Computed values

ZnAgSr2 in P4/mmm was studied in DFT (r2SCAN), where its Fermi-level DOS projected onto Sr 4d orbitals (per eV per Sr atom) equals 0.97, its Fermi-level DOS projected onto Ag 4d orbitals (per eV per Ag atom) equals 0.035 and its Fermi-level DOS projected onto Zn 3d orbitals (per eV per Zn atom) equals 0.008.
HoB4 in P4/mbm was studied in DFT (r2SCAN), where its Fermi-level DOS projected onto Ho 5d orbitals (per eV per Ho atom) equals 0.22 and its Fermi-level DOS projected onto B 2p orbitals (per eV per B atom) equals 0.057.
Within DFT (r2SCAN), Mg2ZnGa9 in P4/mmm is found to have a Fermi-level DOS projected onto Zn 3d orbitals (per eV per Zn atom) of 0.011, a Fermi-level DOS projected onto Ga 4s orbitals (per eV per Ga atom) of 0.11 and a Fermi-level DOS projected onto Ga 4p orbitals (per eV per Ga atom) of 0.25.
Within DFT (r2SCAN), Pt3Ba2Si5 in Ibam is found to have a Fermi-level DOS projected onto Ba 5d orbitals (per eV per Ba atom) of 0.32, a Fermi-level DOS projected onto Pt 5d orbitals (per eV per Pt atom) of 0.19 and a Fermi-level DOS projected onto Si 3p orbitals (per eV per Si atom) of 0.27.
Within DFT (r2SCAN), NiMg2Sc in Cmcm is found to have a Fermi-level DOS projected onto Sc 3d orbitals (per eV per Sc atom) of 1.08 and a Fermi-level DOS projected onto Ni 3d orbitals (per eV per Ni atom) of 0.40.
Cu3Y2 in Cmcm was studied in DFT (r2SCAN), where its Fermi-level DOS projected onto Y 4d orbitals (per eV per Y atom) equals 0.96 and its Fermi-level DOS projected onto Cu 3d orbitals (per eV per Cu atom) equals 0.066.
Within DFT (r2SCAN), Cs4Pa3Si4O17 in C2/m is found to have a Fermi-level DOS projected onto Pa 6d orbitals (per eV per Pa atom) of 0.003, a Fermi-level DOS projected onto Pa 5f orbitals (per eV per Pa atom) of 3.69, a Fermi-level DOS projected onto Si 3p orbitals (per eV per Si atom) of 0.001 and a Fermi-level DOS projected onto O 2p orbitals (per eV per O atom) of 0.001.
Al11PdCa in C2/m was studied in DFT (r2SCAN), where its Fermi-level DOS projected onto Ca 3d orbitals (per eV per Ca atom) equals 0.27, its Fermi-level DOS projected onto Pd 4d orbitals (per eV per Pd atom) equals 0.19 and its Fermi-level DOS projected onto Al 3p orbitals (per eV per Al atom) equals 0.24.
V3SrTl2F12 in C2/m was studied in r2SCAN+U, where its Fermi-level DOS projected onto Tl 6s orbitals (per eV per Tl atom) equals 0.00, its Fermi-level DOS projected onto Tl 6p orbitals (per eV per Tl atom) equals 0.012, its Fermi-level DOS projected onto Sr 4d orbitals (per eV per Sr atom) equals 0.008, its Fermi-level DOS projected onto V 3d orbitals (per eV per V atom) equals 1.10 and its Fermi-level DOS projected onto F 2p orbitals (per eV per F atom) equals 0.032.
Within DFT (r2SCAN), Sc7Te in Cmcm is found to have a Fermi-level DOS projected onto Sc 3d orbitals (per eV per Sc atom) of 0.95, a Fermi-level DOS projected onto Te 5s orbitals (per eV per Te atom) of 0.007 and a Fermi-level DOS projected onto Te 5p orbitals (per eV per Te atom) of 0.059.
WAlGe in P3212 was studied in DFT (r2SCAN), where its Fermi-level DOS projected onto W 5d orbitals (per eV per W atom) equals 1.36, its Fermi-level DOS projected onto Al 3p orbitals (per eV per Al atom) equals 0.17, its Fermi-level DOS projected onto Ge 4s orbitals (per eV per Ge atom) equals 0.026 and its Fermi-level DOS projected onto Ge 4p orbitals (per eV per Ge atom) equals 0.12.
Within DFT (r2SCAN), Mg4Pd15Sb in P4/mmm is found to have a Fermi-level DOS projected onto Pd 4d orbitals (per eV per Pd atom) of 0.84, a Fermi-level DOS projected onto Sb 5s orbitals (per eV per Sb atom) of 0.040 and a Fermi-level DOS projected onto Sb 5p orbitals (per eV per Sb atom) of 0.32.
NiSiSb in P2_1/c was studied in DFT (r2SCAN), where its Fermi-level DOS projected onto Ni 3d orbitals (per eV per Ni atom) equals 0.097, its Fermi-level DOS projected onto Si 3p orbitals (per eV per Si atom) equals 0.085, its Fermi-level DOS projected onto Sb 5s orbitals (per eV per Sb atom) equals 0.014 and its Fermi-level DOS projected onto Sb 5p orbitals (per eV per Sb atom) equals 0.10.
Within DFT (r2SCAN), Ga6Ta10C in P-31m is found to have a Fermi-level DOS projected onto Ta 5d orbitals (per eV per Ta atom) of 0.78, a Fermi-level DOS projected onto Ga 4s orbitals (per eV per Ga atom) of 0.010, a Fermi-level DOS projected onto Ga 4p orbitals (per eV per Ga atom) of 0.11 and a Fermi-level DOS projected onto C 2p orbitals (per eV per C atom) of 0.033.
Within DFT (r2SCAN), CdPt in P4/mmm is found to have a Fermi-level DOS projected onto Pt 5d orbitals (per eV per Pt atom) of 0.21 and a Fermi-level DOS projected onto Cd 4d orbitals (per eV per Cd atom) of 0.009.
Within DFT (r2SCAN), In2Rh5Zr in I4/mmm is found to have a Fermi-level DOS projected onto Zr 4d orbitals (per eV per Zr atom) of 0.35, a Fermi-level DOS projected onto Rh 4d orbitals (per eV per Rh atom) of 0.89, a Fermi-level DOS projected onto In 5s orbitals (per eV per In atom) of 0.023 and a Fermi-level DOS projected onto In 5p orbitals (per eV per In atom) of 0.16.